Simulation summary

[PBEsol ΔSCF on r2SCAN+rVV10 geometries] hydroxylated monoclinic HfO2(-111), with 2.3 terminal OH, 2.3 bridging OH and 2.3 H2O per nm², surface Hf atom (bonded to 6 O, and to O of the adsorbate; 1.9 Å below the adsorbate-free surface's top heavy atom) beside the adsorbed product of the step O-H* + AlMe2(OiPr) → O-AlMe(OiPr)* + CH4, coverage 0.76 per nm² (remark: its lab check passed, but had no case like this; its calibration, in a metal, may not carry over; the product may have lower forms; less sure for a transition metal in a compound): core-level Hf 4f7/2 binding energy (from the vacuum level of the adsorbate-free surface, calibrated to one measured line) = 20.76 eV
[rev-vdW-DF2//r2SCAN+rVV10] low-cristobalite SiO₂(101) carrying 4.9 single (Q³) SiOH groups per 100 Å², reaction Y-O-H* + SiMe3(NMe2) → Y-O-SiMe3* + HNMe2 (next cycle's ligand exchange; following O-H* + YCp3 → O-Y(C5H5)2* + CpH and then O-Y(C5H5)2* + H2O → O-Y(C5H5)(OH)* + CpH and then O-Y(C5H5)(OH)* + H2O → O-Y(OH)2* + CpH; the grafted Y is bonded to three O and one OH of the surface), cell area 1.63 nm² (remark: r2SCAN+rVV10 missed its lab check on barriers; a barrierless path may exist; a surface group had already gained or lost an atom, unlike in the equation; the reference surface relaxed to a lower form; the starting fragment isn't quite the equation's): activation barrier (from the adsorbed state) = 1.40 eV, transition-state energy (relative to the separated reactants) = 0.58 eV, reverse barrier (from the adsorbed products) = 1.73 eV, overall barrier (largest rise from any state to a later one, desorption included) = 1.40 eV